First-principles data

Sr₃Al₅ (P6₃/mmc) was studied in r²SCAN, where its width of the photon-energy range with hyperbolic dispersion equals 0.00 eV and its average interband contribution to Im(ε) in the 800–2500 nm range equals 31.
Within r²SCAN, ordered ZrPdCuIn₀.₅Ga₀.₅ (P-4m2) is found to have a width of the photon-energy range with hyperbolic dispersion of 0.00 eV and an average interband contribution to Im(ε) in the 800–2500 nm range of 26.
Within r²SCAN, Mg14ZnAl (Amm2) is found to have a width of the photon-energy range with hyperbolic dispersion of 0.00 eV and an average interband contribution to Im(ε) in the 800–2500 nm range of 85.
Within r²SCAN, VNi9Sn2 (P4/mmm) is found to have a width of the photon-energy range with hyperbolic dispersion of 0.00 eV and an average interband contribution to Im(ε) in the 800–2500 nm range of 66.
Au₂Sn (I4/mmm) was studied in r²SCAN, where its width of the photon-energy range with hyperbolic dispersion equals 0.00 eV and its average interband contribution to Im(ε) in the 800–2500 nm range equals 33.
Within r²SCAN, Sr₄CuGa₃ (Pmm2) is found to have a width of the photon-energy range with hyperbolic dispersion of 0.00 eV and an average interband contribution to Im(ε) in the 800–2500 nm range of 25.
Within r²SCAN, ScMgCu₄Sn₂ (P4/mmm) is found to have a width of the photon-energy range with hyperbolic dispersion of 0.00 eV and an average interband contribution to Im(ε) in the 800–2500 nm range of 30.
Zr₂MnRh (P4/mmm) was studied in r²SCAN, where its width of the photon-energy range with hyperbolic dispersion equals 0.00 eV and its average interband contribution to Im(ε) in the 800–2500 nm range equals 34.